formula  space group  system  functional  remark  result
Pd2Rh  P-3m1  -  r2SCAN  -  density 11.88 g/cm³; energy above competing phases 57 meV/atom; cohesive energy 4.48 eV/atom; states at Fermi level 1.16 per eV per atom
InZn2AgS4  I-42m  -  r2SCAN  -  binding energy of a hydrogen-like donor 30.1 meV; orbital radius of a hydrogen-like donor 26.1 Å; static permittivity that screens a point charge 9.2
SnSi2O6  C2/c  -  r2SCAN+rVV10  -  density-of-states mass of the electrons 0.49 mₑ; density-of-states mass of the holes 7.56 mₑ; electrons' least distance to the next band, among the states near their edge 2.12 eV; electron mass in the lightest direction 0.44 mₑ; electron mass in the heaviest direction 0.57 mₑ; distance from the electrons' edge to the other spin's 0.00 eV
In2CaSe4  Fddd  -  the study of doping limits (r2SCAN+rVV10, against HSE06's band edges)  -  p-type doping limit above the valence-band top 0.25 eV; n-type doping limit below the conduction-band bottom 0.44 eV
ThSbSe  P4/nmm  (001) surface  r2SCAN  -  work function 3.41 eV
Sn2Ba3  P43212  -  HSE06  -  computed least direct gap 0.92 eV; computed band gap with spin-orbit coupling 0.70 eV; density 5.37 g/cm³; energy above competing phases -2 meV/atom
BiLa3O2  I4/mmm  -  r2SCAN+rVV10  -  formation energy -2.46 eV/atom
Ga3Co4Mn  Fmm2  -  r2SCAN  -  shear modulus 96 GPa; Young's modulus 241 GPa
In2GeSe  I-42d  -  r2SCAN  -  bulk modulus 48 GPa
SnZnSbP  Cc  -  an optimally tuned hybrid (PBE-based, with a spin-orbit correction)  -  computed excess of the least direct gap over the band gap, by the optimally tuned hybrid 0.00 eV
In2Rb4Te5  P-1  -  r2SCAN+rVV10  -  shear modulus 5 GPa; Young's modulus 14 GPa
D022 titanium trialuminide(112) slab  -  -  r2SCAN  -  work function 4.21 eV
Th5Pr3As8  R-3m  interstitial Cl atom (Cl_i)  r2SCAN+rVV10  sensitive to the k-mesh  binding energy of one added Cl atom 0.04 eV
Cd2Ag2Mg(11-2) slab  C2/m  -  r2SCAN  on (11−2), nearest to Mg  barrier to splitting adsorbed CO2 in r2SCAN 1.22 eV; barrier to splitting gaseous CO2 in r2SCAN 0.651 eV; energy of CO2's fragments side by side in r2SCAN 0.22 eV; transition-state energy for splitting CO2 in r2SCAN 0.65 eV
BaSrInNbO6  F-43m  (110) surface  r2SCAN  -  surface energy 1.39 J/m2
Zr5Se8  Cm  -  r2SCAN+D4  -  magnetic moment 0.00 μB/atom